Simulation summary

1. monoclinic V(SeO₃)₂ (space group #14), 600 K: r2SCAN+U 100 × F_cubic/F_harmonic at classical thermal displacements 21, 100 × τ_4ph⁻¹/τ_total⁻¹ for heat-carrying modes 23, percentage of κ_lat carried by phonon coherences 26
2. orthorhombic silicon ditelluride (SiTe₂) (space group #72): r2SCAN+rVV10 average on-site IFC (Si) 187 N/m, average on-site IFC (Te) 109 N/m
3. ZnNiFeF6 (space group P42nm): r2SCAN+U average on-site IFC (Zn) 174 N/m, average on-site IFC (Ni) 230 N/m, average on-site IFC (Fe) 195 N/m, average on-site IFC (F) 116 N/m
4. monoclinic Fe₃B₇O₁₄ (space group #9): r2SCAN+U and HSE06 frequency of the strongest IR mode 884 cm^-1, intensity of the strongest IR band 2320 km/mol, total integrated IR intensity 21717 km/mol, highest LO frequency of the IR-active modes 1433 cm^-1
5. monoclinic silicon pyrophosphate: r²SCAN upper limit of the phonon spectrum 1331 cm^-1, highest zone-center longitudinal optical phonon frequency 1331 cm^-1, ⟨ωph⟩ 590 cm^-1, Debye temperature from the mean lattice vibrational frequency 1131 K, width of the largest phonon bandgap 163 cm^-1, zero-point vibrational energy (ZPVE) 109.7 meV/atom
6. BiMg2ZrO6 (space group R3): r2SCAN and HSE06 frequency of the strongest IR mode 406 cm^-1, intensity of the strongest IR band 1760 km/mol, total integrated IR intensity 10036 km/mol, highest LO frequency of the IR-active modes 670 cm^-1
7. tetragonal GaCrGeO₆ (space group #102): r2SCAN+U Ga RMS displacement per axis at 298 K 0.062 Å, Cr RMS displacement per axis at 298 K 0.058 Å, Ge RMS displacement per axis at 298 K 0.057 Å, O RMS displacement per axis at 298 K 0.066 Å
8. orthorhombic tetraindium tritelluride (In₄Te₃) (space group #58): r2SCAN with spin–orbit coupling (remark: The undoped crystal's own electrons and holes change the coefficient by 10 μV/K or more up to 10¹⁸ per cm³ at 600 K and up to 10¹⁹ at 900 K, and the second set's often at heavier doping and lower temperature too. Those values, of which some even have their sign reversed, hang on the gap, and on giving electrons and holes the same relaxation time. r2SCAN usually makes a gap too narrow. HSE06 gives these bands a gap of 0.44 eV) conductivity-to-relaxation-time ratio (undoped, c direction, 300 K) 0.0020 ×10¹⁸ per Ω m s, conductivity-to-relaxation-time ratio (undoped, c direction, 600 K) 0.11 ×10¹⁸ per Ω m s, conductivity-to-relaxation-time ratio (undoped, c direction, 900 K) 0.61 ×10¹⁸ per Ω m s